First-principles data

With DD-PBE0 on HSE06 geometries, we obtain for the (V_O + La_Hf) complex in o-HfO2 in Pca21 (charge 0, spin 1/2, on the O site with 3 Hf at a mean 2.10 Å, about C1 symmetry, nucleus: Hf with 7 O at 2.02 to 2.26 Å, 3.5 Å from the atom with the most spin) (remark: the electron may be partly the host's own) a N↑ − N↓ in the atom's Voronoi cell of 0.007 electrons.

Calculations on the (Ge_Si + B_Si) complex in 4H-SiC in P63mc (4H polytype, charge 0, spin 1/2, on the hexagonal site of Si and the hexagonal site of Si, about C1 symmetry, nucleus: Si with 4 C at 1.86 to 1.89 Å, 1.86 Å from the atom with the most spin, the lower in isotropic coupling's size of 2 such) with DD-PBE0 on HSE06 geometries yield a N↑ − N↓ in the atom's Voronoi cell of 0.006 electrons.

Calculations on the (Mn_i + Au_Si) complex in Si (charge 0, spin 2, about Cs symmetry, nucleus: Si with 3 Si at 2.33 to 2.38 Å, 1 Au at 2.44 Å and 1 Mn at 2.77 Å, 2.77 Å from the atom with the most spin) with DD-PBE0 on HSE06 geometries (remark: sensitive to the k-mesh) yield a N↑ − N↓ in the atom's Voronoi cell of 0.073 electrons.

With r2SCAN on HSE06 geometries, we obtain for the (Zn_Sn + F_O) complex in cassiterite (SnO2) (charge 0, spin 1/2, about Cs symmetry, nucleus: Sn with 6 O at 2.01 to 2.14 Å, 2.14 Å from the atom with the most spin) a N↑ − N↓ in the atom's Voronoi cell of -0.007 electrons.